Calculated properties

| Compound | Case | Functional | Remark | Shortest interfacial As-Mo bond, adsorbate As to substrate Mo [Å] |
|---|---|---|---|---|
| AsH3 adsorbed on the bare (110) facet of Mo | coverage 0.89 per nm², intact | RPBE | at best metastable, as a reacted form is lower in r2SCAN+rVV10 | 2.64 |